Simulation summary

r2SCAN+U gives Ca3CmTi4O12 (Pm) a Ca 3d partial density of states at the Fermi level per eV per Ca atom of 0.012, a Cm 6d PDOS at EF (states/eV/Cm atom) of 0.016, a Cm 5f PDOS at EF (states/eV/Cm atom) of 0.073, a Ti 3d partial density of states at the Fermi level per eV per Ti atom of 0.64 and an O 2p partial density of states at the Fermi level per eV per O atom of 0.021.